Crystal	Symmetry	Theory	Result
Hf-Pt-Cu compound Hf2PtCu3	P4mm, #99	r2SCAN	nearest-neighbour bond length d(Hf–Cu) 2.65 angstrom; NN Cu–Cu separation 2.67 angstrom; nearest-neighbour bond length d(Hf–Pt) 2.74 angstrom
Sc-Rh compound Sc5Rh	C2/m, #12	r2SCAN	nearest-neighbour bond length d(Sc–Rh) 2.67 angstrom; NN Sc–Sc separation 3.10 angstrom
scandium molybdenum sulfide (ScMo6S8)	R-3, #148	r2SCAN	nearest-neighbour bond length d(Mo–S) 2.42 angstrom; nearest-neighbour bond length d(Sc–S) 2.53 angstrom
Nb-Ni-Rh-Cu compound NbNiRhCu	I-4m2, #119	r2SCAN	nearest-neighbour bond length d(Nb–Ni) 2.64 angstrom; nearest-neighbour bond length d(Nb–Rh) 2.64 angstrom; nearest-neighbour bond length d(Ni–Cu) 2.64 angstrom
gadolinium aluminum vanadium sulfide (Gd3AlVS7)	P63, #173	r2SCAN	nearest-neighbour bond length d(Al–S) 2.23 angstrom; nearest-neighbour bond length d(V–S) 2.50 angstrom; nearest-neighbour bond length d(Gd–S) 2.78 angstrom
RbRuH2Cl8	P-1	r2SCAN+rVV10	nearest-neighbour bond length d(H–Cl) 1.31 angstrom; nearest-neighbour bond length d(Ru–Cl) 2.28 angstrom; nearest-neighbour bond length d(Rb–Cl) 3.47 angstrom
strontium zinc neptunium oxide (SrZnNpO5)	C2/c, #15	r2SCAN	nearest-neighbour bond length d(Zn–O) 1.94 angstrom; nearest-neighbour bond length d(Np–O) 2.00 angstrom; nearest-neighbour bond length d(Sr–O) 2.46 angstrom
cesium potassium cadmium bromide (Cs3KCd2Br8)	P-3m1, #164	r2SCAN+rVV10	nearest-neighbour bond length d(Cd–Br) 2.52 angstrom; nearest-neighbour bond length d(K–Br) 3.07 angstrom; nearest-neighbour bond length d(Cs–Br) 3.42 angstrom
lanthanum iridium silicide (La3Ir3Si2)	Pnma, #62	r2SCAN	nearest-neighbour bond length d(Ir–Si) 2.40 angstrom; nearest-neighbour bond length d(La–Ir) 2.82 angstrom
Y8As4P3S	R-3m, #166	r2SCAN	nearest-neighbour bond length d(Y–P) 2.84 angstrom; nearest-neighbour bond length d(Y–As) 2.86 angstrom; nearest-neighbour bond length d(Y–S) 2.87 angstrom
Ge2SiAs3	C2/m	r2SCAN+rVV10	nearest-neighbour bond length d(Si–As) 2.37 angstrom; nearest-neighbour bond length d(Ge–Si) 2.39 angstrom; nearest-neighbour bond length d(Ge–As) 2.45 angstrom; NN Ge–Ge separation 2.45 angstrom
AlH7B2P2O13	C2/c, #15	r2SCAN	nearest-neighbour bond length d(H–O) 0.96 angstrom; nearest-neighbour bond length d(B–O) 1.45 angstrom; nearest-neighbour bond length d(P–O) 1.51 angstrom; nearest-neighbour bond length d(Al–O) 1.85 angstrom
mercury technetium oxide (HgTc2O8)	P-3m1, #164	r2SCAN+rVV10	nearest-neighbour bond length d(Tc–O) 1.69 angstrom; nearest-neighbour bond length d(Hg–O) 2.30 angstrom
Pr-Ga compound PrGa2	P6/mmm, #191	r2SCAN	NN Ga–Ga separation 2.46 angstrom; nearest-neighbour bond length d(Pr–Ga) 3.29 angstrom
Y-Sc-Cu compound YScCu4	Immm, #71	r2SCAN	NN Cu–Cu separation 2.41 angstrom; nearest-neighbour bond length d(Sc–Cu) 2.86 angstrom; nearest-neighbour bond length d(Y–Cu) 2.91 angstrom
B2 GaNi	Pm-3m, #221	r2SCAN	nearest-neighbour bond length d(Ni–Ga) 2.49 angstrom
gadolinium platinum phosphide (GdPtP)	P-6m2, #187	r2SCAN	nearest-neighbour bond length d(Pt–P) 2.38 angstrom; nearest-neighbour bond length d(Gd–Pt) 3.10 angstrom
Rb3BiNp2Te6	C2/m	r2SCAN+rVV10	nearest-neighbour bond length d(Bi–Te) 3.17 angstrom; nearest-neighbour bond length d(Np–Te) 3.18 angstrom; nearest-neighbour bond length d(Rb–Te) 3.63 angstrom
NaAgS2O3·H2O	Pc, #7	r2SCAN	nearest-neighbour bond length d(H–O) 0.97 angstrom; nearest-neighbour bond length d(S–O) 1.46 angstrom; NN S–S separation 2.07 angstrom; nearest-neighbour bond length d(Na–O) 2.30 angstrom; nearest-neighbour bond length d(Ag–S) 2.50 angstrom
copper aluminum sulfide (CuAl2S4)	Fd-3m, #227	r2SCAN	nearest-neighbour bond length d(Cu–S) 2.27 angstrom; nearest-neighbour bond length d(Al–S) 2.41 angstrom
Ba-Sc-Zn compound Ba3ScZn4	P4/mmm, #123	r2SCAN	NN Zn–Zn separation 2.61 angstrom; nearest-neighbour bond length d(Sc–Zn) 2.99 angstrom; nearest-neighbour bond length d(Ba–Zn) 3.43 angstrom
CaMg5Cu2	Immm	r2SCAN	nearest-neighbour bond length d(Mg–Cu) 2.62 angstrom; nearest-neighbour bond length d(Ca–Cu) 3.20 angstrom
C9H8MgN2O6	Cc, #9	r2SCAN+rVV10	nearest-neighbour bond length d(H–O) 0.97 angstrom; nearest-neighbour bond length d(N–H) 1.02 angstrom; nearest-neighbour bond length d(H–C) 1.08 angstrom; nearest-neighbour bond length d(C–O) 1.26 angstrom; nearest-neighbour bond length d(N–C) 1.32 angstrom; NN C–C separation 1.38 angstrom
Sr-Zn-In compound Sr3Zn3In2	Cmcm, #63	r2SCAN	NN Zn–Zn separation 2.71 angstrom; nearest-neighbour bond length d(Zn–In) 2.79 angstrom; nearest-neighbour bond length d(Sr–Zn) 3.28 angstrom
LaIrGeSi	Cmcm	r2SCAN	nearest-neighbour bond length d(Ir–Ge) 2.44 angstrom; nearest-neighbour bond length d(Ir–Si) 2.44 angstrom; nearest-neighbour bond length d(La–Si) 3.24 angstrom
RuAg2O2F4	C2/m, #12	r2SCAN+rVV10	nearest-neighbour bond length d(Ru–O) 1.74 angstrom; nearest-neighbour bond length d(Ru–F) 1.97 angstrom; nearest-neighbour bond length d(Ag–O) 2.11 angstrom
Ca-Ag-Ga-Al compound Ca2Ag4GaAl3	P-4m2, #115	r2SCAN	nearest-neighbour bond length d(Ag–Al) 2.54 angstrom; nearest-neighbour bond length d(Ag–Ga) 2.64 angstrom; nearest-neighbour bond length d(Ca–Ag) 3.29 angstrom
barium magnesium platinum germanide (Ba2MgPt3Ge4)	P-4m2, #115	r2SCAN	nearest-neighbour bond length d(Pt–Ge) 2.56 angstrom; nearest-neighbour bond length d(Mg–Ge) 2.68 angstrom; nearest-neighbour bond length d(Ba–Ge) 3.42 angstrom
cesium silver titanium selenide (CsAg3TiSe4)	P-43m, #215	r2SCAN+rVV10	nearest-neighbour bond length d(Ti–Se) 2.39 angstrom; nearest-neighbour bond length d(Ag–Se) 2.71 angstrom; nearest-neighbour bond length d(Cs–Se) 3.25 angstrom
bismuth aluminum chromium oxide (Bi2AlCrO6)	R3, #146	r2SCAN+U	nearest-neighbour bond length d(Al–O) 1.88 angstrom; nearest-neighbour bond length d(Cr–O) 1.97 angstrom; nearest-neighbour bond length d(Bi–O) 2.30 angstrom
plutonium iridium boride (Pu2Ir5B4)	Fmmm, #69	r2SCAN	nearest-neighbour bond length d(Ir–B) 2.12 angstrom; nearest-neighbour bond length d(Pu–B) 3.03 angstrom
Sc6Sb2TeSe3	C2/m, #12	r2SCAN	nearest-neighbour bond length d(Sc–Se) 2.70 angstrom; nearest-neighbour bond length d(Sc–Sb) 2.89 angstrom; nearest-neighbour bond length d(Sc–Te) 2.98 angstrom